Calculated properties

Crystal, Symmetry, Case, Method, Remark, Result
clean monoclinic ZrO2(-111) slab, -, "surface Zr atom (bonded to H and 6 O; 0.8 Å below the adsorbate-free surface's top heavy atom) beside reacted SiH4 (split into SiH3 (on O) and H (on Zr)), θ = 0.75 nm⁻²", HSE06 ΔSCF on r²SCAN+rVV10 geometries, "its lab check passed, but had no case like this; its calibration, in a metal, may not carry over; other products may be lower; less sure for a transition metal in a compound", binding energy E_b of the zirconium 3d5/2 level with respect to the vacuum level of the surface without adsorbates (calibrated to one measured line) 186.15 eV
a-In–Ga–Zn–O with cation ratio In:Ga:Zn = 2:1:3, -, "O atom (bonded to 3 In and 1 Zn at 2.00 to 2.19 Å), quenched structure 1, no defects", r²SCAN with semicore states, such values missed their lab check; a learned potential made the glass, ¹⁷O NMR quadrupolar coupling parameter C_Q 1.89 MHz
monoclinic HfO2, P21/c, "interstitial Ag, charge +3, atom: O with 1 Ag at 1.97 Å and 3 Hf at 2.16 to 2.25 Å, 2.0 Å from the defect", r²SCAN ΔSCF, such values missed their lab check, O 1s binding energy shift with respect to the corresponding site in the pristine bulk 1.49 eV; O 1s binding energy minus its site-averaged value in the defect-free lattice 1.25 eV; initial-state contribution to the O 1s core-level shift relative to the same site in the perfect crystal 2.10 eV; final-state contribution to the O 1s core-level shift relative to the same site in the perfect crystal -0.61 eV
amorphous InGaZnO4 of low density (4.75 g/cm³), -, "O atom (bonded to 2 Ga and 1 Zn; 3.08 Å from the defect) at an O vacancy (charge 0; the missing O was bonded to 2 In and 1 Ga; nearest metals In at 1.7 Å, Ga at 1.7 Å, In at 1.8 Å, Zn at 3.4 Å and In at 3.8 Å)", LAK on r²SCAN geometries, such values missed their lab check; a learned potential made the glass, ¹⁷O NMR quadrupolar coupling parameter C_Q 4.74 MHz